crystal & symmetry & case & method & remark & energy per atom referenced to the Amm2 atomic arrangement [meV per atom] \\
\hline
La3Ag2NiGa2Sn & Cm & - & HSE & doubtful: it includes the strain energy of another functional's geometry & 3.151 \\
Au2 Nb3 V1 & P1 & - & RPA@r2SCAN & - & 7.369 \\
Cd1 Pb3 S1 Se3 & Imm2 & Imm2 site ordering, fraction of unlike pairs = 50% & HSE & doubtful: it includes the strain energy of another functional's geometry & -0.562 \\
Fe5PtPdNi & Immm & - & GAM & doubtful: it includes the strain energy of another functional's geometry & 0.093 \\
ordered Cd0.5Hg0.5Se0.25Te0.75 & P1 & - & revPBE0 & doubtful: it includes the strain energy of another functional's geometry & 3.967 \\
In2 Ir2 Ni1 Si1 Ti3 & Amm2 & Pm site ordering, fraction of unlike pairs = 30% & PBEsol0+SOC & doubtful: it includes the strain energy of another functional's geometry & -0.050 \\
Co1 Fe1 Ge4 Y2 & C2 & ordered, space group C2 & GGA-PBEsol & doubtful: the cells may differ in a second way, such as a distortion that only some of them made, so their differences needn't come from the stated change & -2.282 \\
ordered Nb2WSi1.5Ge0.5 & Immm & - & HSE & doubtful: it includes the strain energy of another functional's geometry & -0.514 \\
Ga2 La3 Rh2 Zn1 & Ima2 & - & HSE & doubtful: it includes the strain energy of another functional's geometry & -0.916 \\
ordered Cd0.25Hg0.75S0.5Te0.25Se0.25 & Imm2 & Imm2 site ordering, fraction of unlike pairs = 100% & WC & doubtful: it includes the strain energy of another functional's geometry & -5.077 \\
Hg3 Pb1 Te4 & Pm & - & HSE & doubtful: it includes the strain energy of another functional's geometry & -0.028 \\
ordered Ge0.25Sn0.75Te0.25Se0.75 & Imma & Imma site ordering, fraction of unlike pairs = 42% & SG4 & doubtful: it includes the strain energy of another functional's geometry & 4.566 \\
ordered Cd0.5Hg0.25Zn0.25Se & Pm & - & r²SCAN & - & -1.815 \\
As3 Bi1 Ga4 & P-43m & - & GGA-PBEsol & - & -3.801 \\
Ga1 N3 Sc2 & Cmcm & Cmcm site ordering, fraction of unlike pairs = 22% & GGA-PBEsol & - & -28.49 \\
In3GaP2As2 & Cmm2 & - & OFR2 & doubtful: it includes the strain energy of another functional's geometry & -7.069 \\